{"formula": "anatase TiO2 with 1 Hf for Ti in 8 formula units", "case": "(001) film at 0% biaxial strain, space group P-42m, the ideal anatase cell's axes a ≤ b, single domain at 0 K and fixed strain", "xc": "r²SCAN+rVV10 with PBEsol's Born charges and ε∞", "remark": "this method missed its lab check", "mean static permittivity": 55.9, "static permittivity normal to the film": 25.1, "static permittivity along a": 71.3, "static permittivity along b": 71.3, "static permittivity along c": 25.1}
{"formula": "monoclinic P21/c HfO2 with 6.25% La substitution on the cation sublattice and, on the O sublattice, 1.56% charge-compensating plus 1.56% uncompensated vacancies", "case": "relaxed lattice parameters and positions (zero stress), one Hf30La2O62 SQS, no configurational averaging", "xc": "r2SCAN", "remark": "not checked against measurements", "mean static permittivity (at fixed strain)": 18.8, "mean optical permittivity": 4.82, "lowest principal static permittivity (at fixed strain)": 15.8, "middle principal static permittivity (at fixed strain)": 19.5, "highest principal static permittivity (at fixed strain)": 21.2}
{"formula": "monoclinic P21/c Hf0.5Zr0.5O2 with 6.25% cation-site Sr doping and 3.12% of O sites vacant for charge compensation", "case": "in-plane cell vectors of the polar phase's (001) plane scaled by 0% biaxial strain, own orientation of lowest energy, one special quasi-random Hf15Zr15Sr2O62 cell", "xc": "LDA", "remark": "not checked against measurements", "mean static permittivity (at fixed strain)": 18.3, "static permittivity normal to the film (at fixed strain, with its long axis along the film's normal and its twofold axis in the film's plane)": 15.6, "mean optical permittivity": 5.05, "lowest principal static permittivity (at fixed strain)": 15.3, "middle principal static permittivity (at fixed strain)": 19.6, "highest principal static permittivity (at fixed strain)": 20.1}
{"formula": "polar o-Hf0.5Zr0.5O2 with 6.25% of the cations replaced by Cr and 1.56% of the O sites left vacant as compensation", "case": "relaxed lattice parameters and positions (zero stress), one Hf15Zr15Cr2O63 SQS, no configurational averaging", "xc": "HSE06", "mean static permittivity (at fixed strain)": 22.2, "static permittivity along the long axis a (at fixed strain)": 19.2, "static permittivity along b (at fixed strain)": 23.5, "static permittivity along the polar axis c (at fixed strain)": 23.9}
{"formula": "monoclinic (P21/c) phase of HfO2 doped with Ce at 6.25% of cation sites in a planar arrangement filling adjacent cation layers in sequence, perpendicular to the polar phase's c axis", "case": "fully relaxed Hf30Ce2O64 supercell", "xc": "r²SCAN+rVV10", "mean static permittivity (at fixed strain)": 18.2, "lowest principal static permittivity (at fixed strain)": 15.1, "middle principal static permittivity (at fixed strain)": 18.9, "highest principal static permittivity (at fixed strain)": 20.6}
{"formula": "tetragonal (P42/nmc) Hf0.5Zr0.5O2 with Ti on 12.5% of the cation sites", "case": "stress-free, one quasi-random Hf14Zr14Ti4O64 cell", "xc": "PBEsol", "remark": "the same calculation in r2SCAN+rVV10 missed its lab check; the tetragonal cell is distorted, and is tetragonal only on average", "mean static permittivity (at fixed strain)": 53.5, "lowest principal static permittivity (at fixed strain)": 20.7, "middle principal static permittivity (at fixed strain)": 51.3, "highest principal static permittivity (at fixed strain)": 88.4}
{"formula": "tetragonal P42/nmc Hf0.5Zr0.5O2 co-doped with Sc on 6.25% of cation sites and F on 3.12% of anion sites", "case": "relaxed lattice parameters and positions (zero stress), one Hf15Zr15Sc2O62F2 SQS, no configurational averaging", "xc": "LDA", "remark": "the same calculation in r2SCAN+rVV10 missed its lab check; the cell is held, and may deform if free", "mean static permittivity (at fixed strain)": 47.3, "lowest principal static permittivity (at fixed strain)": 19.5, "middle principal static permittivity (at fixed strain)": 56.4, "highest principal static permittivity (at fixed strain)": 65.9}
{"formula": "tetragonal Hf0.5Zr0.5O2 in P42/nmc with non-compensating O vacancies at 1.56% of the O sites", "case": "in-plane cell vectors of the polar phase's (111) plane scaled by -2% biaxial strain, own orientation of lowest energy, one special quasi-random Hf16Zr16O63 cell", "xc": "r²SCAN+rVV10", "remark": "this method missed its lab check; the tetragonal cell is distorted, and is tetragonal only on average", "mean static permittivity (at fixed strain)": 23.4, "static permittivity normal to the film (at fixed strain, with its fourfold axis at about 55° to the film's normal)": 20.2, "lowest principal static permittivity (at fixed strain)": 16.4, "middle principal static permittivity (at fixed strain)": 23.4, "highest principal static permittivity (at fixed strain)": 30.4}